Within r2SCAN, orthorhombic MoRu3P2 (Pmc21) is found to have a magnetic moment per atom of 0.00 μ_B/atom.

tetragonal CaBeO2 (I-42d) was studied in r2SCAN, where its magnetic moment per atom equals 0.00 μ_B/atom.

monoclinic TiGe3N5 (P21/m) was studied in r2SCAN (remark: the magnetic order is undecided), where its magnetic moment per atom equals 0.02 μ_B/atom.

monoclinic Fe4O7 (C2/c) was studied in r2SCAN+U, where its magnetic moment per atom equals 0.00 μ_B/atom.

tetragonal CrIr2Ag (P4/mmm) was studied in r2SCAN, where its magnetic moment per atom equals 0.46 μ_B/atom.

Within r2SCAN, orthorhombic FeB4 (remark: the magnetic order is undecided) is found to have a magnetic moment per atom of 0.04 μ_B/atom.

Mn2Co4GeP (I41/amd) was studied in r2SCAN, where its magnetic moment per atom equals 1.38 μ_B/atom.

Within r2SCAN, MgCuSn (F-43m) is found to have a magnetic moment per atom of 0.00 μ_B/atom.

triclinic Fe2Al2Si3 (P-1) was studied in r2SCAN, where its magnetic moment per atom equals 0.00 μ_B/atom.

Within r2SCAN, tetragonal LiB5O2N4 (P-4m2) is found to have a magnetic moment per atom of 0.00 μ_B/atom.

Within r2SCAN+D4, Te (Pm-3m) is found to have a magnetic moment per atom of 0.00 μ_B/atom.

orthorhombic YAl3O6 (Pmc21) was studied in r2SCAN, where its magnetic moment per atom equals 0.00 μ_B/atom.

trigonal Nb2V4O9 (P3c1) was studied in r2SCAN, where its magnetic moment per atom equals 0.00 μ_B/atom.

orthorhombic GeTcO4 (Cmmm) was studied in r2SCAN, where its magnetic moment per atom equals 0.00 μ_B/atom.

hexagonal NiRh4Bi5 (P63/mmc) was studied in r2SCAN+rVV10, where its magnetic moment per atom equals 0.00 μ_B/atom.

tetragonal Li6Mg6GaAlP8 (P-42m) was studied in r2SCANh, where its magnetic moment per atom equals 0.00 μ_B/atom.

rhombohedral NiTcO3 (R-3) was studied in HSE06, where its magnetic moment per atom equals 0.00 μ_B/atom.

tetragonal Zr3CoZn (P4/mmm) was studied in r2SCAN (remark: the magnetic order is undecided), where its magnetic moment per atom equals 0.20 μ_B/atom.

Within r2SCAN, monoclinic Ba2AgTaO5 (P21/m) is found to have a magnetic moment per atom of 0.00 μ_B/atom.

β-MnO2 (P42/mnm) was studied in r2SCAN, where its magnetic moment per atom equals 0.00 μ_B/atom.

Within r2SCAN+rVV10, orthorhombic Mg2HfAs (Pbcm) is found to have a magnetic moment per atom of 0.00 μ_B/atom.

orthorhombic K2Co2O5 (Cmcm) was studied in r2SCAN, where its magnetic moment per atom equals 0.00 μ_B/atom.

Ni2WO5 (Cc) was studied in r2SCAN+U, where its magnetic moment per atom equals 0.00 μ_B/atom.

tetragonal Zn3In2N4 (P42/nmc) was studied in r2SCAN, where its magnetic moment per atom equals 0.00 μ_B/atom.

Within HSE06, tetragonal Ba2Co3O6(O2) (I-42m) is found to have a magnetic moment per atom of 0.38 μ_B/atom.

monoclinic TiRu3B2 (P21/m) was studied in r2SCAN, where its magnetic moment per atom equals 0.00 μ_B/atom.

Mg3Au2Al5 (I4/mmm) was studied in r2SCAN, where its magnetic moment per atom equals 0.00 μ_B/atom.

orthorhombic Mg2Fe2Se5 (Pca21) was studied in r2SCAN+rVV10, where its magnetic moment per atom equals 0.00 μ_B/atom.

Within r2SCAN, orthorhombic WCuSi (Pnma) is found to have a magnetic moment per atom of 0.00 μ_B/atom.

Within r2SCAN, Ta2Fe6C (I4/mmm) is found to have a magnetic moment per atom of 1.56 μ_B/atom.

CdO (P63/mmc) was studied in r2SCAN, where its magnetic moment per atom equals 0.00 μ_B/atom.

CuPtMo2S6 (R-3m) was studied in r2SCAN+rVV10, where its magnetic moment per atom equals 0.00 μ_B/atom.